Computed values

Task: estimate the DFT-r2SCAN result for MgPt4Ga [I4/mmm].
Answer: computed band gap 0.0 eV

Q: What does r2SCAN+rVV10 give for PdSrO3 [No. 62]?
A: The computed band gap is 1.2 eV.